[r²SCAN+U+rVV10] GaIn4Fe6MnO18 [Pnnm] (remark: the magnetic order is undecided): largest atomic moment = 3.83 μB, magnetisation = 0.00 T, lead of parallel spins over the best other order = -201 meV per magnetic atom
[r²SCAN] BaO2F(110) surface [Cmme] (remark: perhaps lowered by a distortion): surface energy = 0.4 J/m2
[r²SCAN] Sn4AuCs3(110) surface [P-4m2]: surface energy = 0.2 J/m2
[r²SCAN+rVV10] SnMgO [P4/mmm]: magnetic moment = 0.0 μB/atom
[r²SCAN] CuSc3O5 [Pm]: density = 4.09 g/cm³, energy above competing phases = 72 meV/atom, cohesive energy = 6.58 eV/atom
[r²SCAN+rVV10] TiNi3Sb4 [P3m1]: magnetic moment = 0.0 μB/atom
[r²SCAN+rVV10] RuNb2MgSe6 [Pm]: formation energy = -0.9 eV/atom
[HSE06] Cu2LaSrO4 [Pmma]: computed least direct gap = 2.80 eV, density = 5.76 g/cm³, energy above competing phases = 73 meV/atom
[r²SCAN+rVV10] Bi2Cu2O5 [Ibam]: computed band gap = 0.9 eV
[r²SCAN] Be4FeNb(311) surface [F-43m]: surface energy = 2.6 J/m2
[r²SCAN+U] VInO3 [P6_3mc]: formation energy = -2.1 eV/atom
[r²SCAN+U+rVV10] MoNBr2 [Ama2]: density = 4.74 g/cm³, energy above competing phases = 292 meV/atom
[r²SCAN] IrYLaO5 [C2/m]: computed least direct gap = 0.61 eV
[r²SCAN+rVV10] AgBSe2 [I-42d]: formation energy = -0.1 eV/atom
[the RPA on the bulk modulus (on r²SCAN's orbitals)] TaTi3C4 [P4/mmm]: bulk modulus by the RPA = 280 GPa
[r²SCAN+rVV10] Rh3WAs5 [P-4c2]: volume = 17 Å³/atom